Calculated properties

Within ωB97M-V//ωB97X-D3(BJ), gas-phase fragmentation of the ZnH(NH2)⁻ anion to H⁻ and neutral Zn(NH2) (remark: not checked against measurements; more diffuse functions might bind the anion more; the ion is at best metastable) is found to have a D(0 K) of 2.33 eV. Within ωB97M-V//ωB97X-D3(BJ), the gas-phase dissociation CoCl(CO)2⁺ → CoCl(CO) + CO⁺ (remark: not checked against measurements) is found to have a D(0 K) of 6.59 eV. Within ωB97M-V//ωB97X-D3(BJ), elimination of neutral PH3 from gaseous GeF4(PH3)⁻ (a loosely bound anionic complex) to form GeF4⁻ (remark: not checked against measurements) is found to have a D(0 K) of 0.17 eV. Within ωB97M-V//ωB97X-D3(BJ), gas-phase fragmentation of the SnHF2⁻ anion to H⁻ and neutral SnF2 (remark: not checked against measurements) is found to have a D(0 K) of 3.05 eV. the dissociation of gaseous CoI(CO)⁻ into CoI⁻ and CO was studied in ωB97M-V//ωB97X-D3(BJ) (remark: not checked against measurements; unsure, as CCSD(T) disagrees; spin-contaminated; a ground state's spin is unsure), where its D(0 K) equals 1.82 eV. Within ωB97M-V//ωB97X-D3(BJ), the gas-phase dissociation HfCl(NMe2)⁻ → Hf(NMe2) + Cl⁻ (remark: not checked against measurements) is found to have a D(0 K) of 2.21 eV. the gas-phase dissociation SiH2(NCMe)⁺ → SiH2 + MeCN⁺ (NCMe: acetonitrile) was studied in ωB97M-V//ωB97X-D3(BJ) (remark: not checked against measurements), where its D(0 K) equals 5.94 eV. Within ωB97M-V//ωB97X-D3(BJ), the gas-phase dissociation HfF2(NMe2)⁻ → HfF(NMe2) + F⁻ (remark: not checked against measurements) is found to have a D(0 K) of 4.08 eV. the gas-phase dissociation AlCl(NEt2)⁺ → Al(NEt2) + Cl⁺ was studied in ωB97M-V//ωB97X-D3(BJ) (remark: not checked against measurements), where its D(0 K) equals 9.90 eV. the gas-phase dissociation Ga(MeCp)Me2⁺ → GaMe2 + MeCp⁺ was studied in ωB97M-V//ωB97X-D3(BJ) (remark: not checked against measurements; a ground state's spin is unsure), where its D(0 K) equals 3.47 eV. Within ωB97M-V//ωB97X-D3(BJ), the gas-phase dissociation Mo(NtBu)F⁺ → Mo(NtBu)⁺ + F (remark: not checked against measurements) is found to have a D(0 K) of 4.72 eV. Within ωB97M-V//ωB97X-D3(BJ), gas-phase fragmentation of the SbOF2⁻ anion to O⁻ and neutral SbF2 (remark: not checked against measurements) is found to have a D(0 K) of 5.50 eV. NbOF3⁻(g) → NbOF2⁻(g) + F(g) was studied in ωB97M-V//ωB97X-D3(BJ) (remark: not checked against measurements), where its D(0 K) equals 5.76 eV. the gas-phase dissociation LaEtCl2⁻ → LaEtCl⁻ (rearranged) + Cl was studied in ωB97M-V//ωB97X-D3(BJ) (remark: not checked against measurements), where its D(0 K) equals 5.42 eV. Within ωB97M-V//ωB97X-D3(BJ), the gas-phase dissociation CH2FCH=CH2⁺ → C2H3⁺ + CH2F (parent molecule: 3-fluoropropene) (remark: not checked against measurements) is found to have a D(0 K) of 3.01 eV. the dissociation of gaseous WCl3Br2⁺ into WCl2Br2 and Cl⁺ was studied in ωB97M-V//ωB97X-D3(BJ) (remark: not checked against measurements; far from the other functionals), where its D(0 K) equals 6.91 eV.